{"formula": "wurtzite AlN", "sg": "P63mc", "case": "B on Al's site next to Li on Al's site, charge 0, spin 1, about C1 symmetry, nucleus: Al with 4 N at 1.87 to 1.96 Å, 1.96 Å from the atom with the most spin", "xc": "PBEsol on HSE06 geometries", "remark": "the isotropic part lacks core polarization", "a_iso(²⁷Al) [MHz]": -10.4, "²⁷Al anisotropic hyperfine constant b (A∥ = a + 2b) [MHz]": 0.33}
{"formula": "cubic Y2O3", "case": "point defect Zn(Y), charge 0, spin 1/2, on the Y site with 6 O at a mean 2.28 Å, about C1 symmetry, nucleus: O with 1 Zn at 2.21 Å and 3 Y at 2.26 to 2.35 Å, 3.08 Å from the atom with the most spin, mean of 2 alike", "xc": "HSE", "remark": "a lower, rearranged state exists", "smallest-magnitude principal value of the ¹⁷O hyperfine tensor [MHz]": 1.75, "principal component of A(¹⁷O) with the second-largest magnitude [MHz]": 1.83, "largest-magnitude principal value of the ¹⁷O hyperfine tensor [MHz]": -13.7, "core contribution to the ¹⁷O Fermi contact term [MHz]": 4.28}